baddeleyite-type HfO2, substitutional Hg impurity at the Hf site (Hg_Hf), charge -1, spin 1/2, about C1 symmetry, nucleus: O with 3 Hf at 2.13 to 2.20 Å and 1 Hg at 2.36 Å, 2.66 Å from the atom with the most spin by HSE06 hybrid DFT => spin-up minus spin-down p occupation in the atom's PAW sphere 0.077 electrons
hexagonal GaN, pair made of a substitutional B impurity at the Ga site and the Ga self-interstitial (B_Ga–Ga_i), charge 0, spin 1/2, about Cs symmetry, nucleus: N with 4 Ga at 1.91 to 1.98 Å, 2.66 Å from the atom with the most spin, mean of 2 alike by HSE06 hybrid DFT => spin-up minus spin-down p occupation in the atom's PAW sphere 0.006 electrons
monoclinic O2Zr, pair made of a substitutional Al impurity at the Zr site and a substitutional Ga impurity at the Zr site (Al_Zr–Ga_Zr), charge -1, spin 1/2, about C1 symmetry, nucleus: O with 1 Al at 1.94 Å and 1 Zr at 2.23 Å, with the most spin by HSE06 hybrid DFT (remark: this charge is never the stable one) => spin-up minus spin-down p occupation in the atom's PAW sphere 0.662 electrons
alpha-Al2O3, pair made of a substitutional Ca impurity at the Al site and a substitutional Si impurity at the Al site (Ca_Al–Si_Al), charge -1, spin 1/2, about C1 symmetry, nucleus: O with 3 Al at 1.79 to 1.91 Å, 2.3 Å from the atom with the most spin by HSE06 hybrid DFT (remark: this charge is never the stable one) => spin-up minus spin-down p occupation in the atom's PAW sphere 0.047 electrons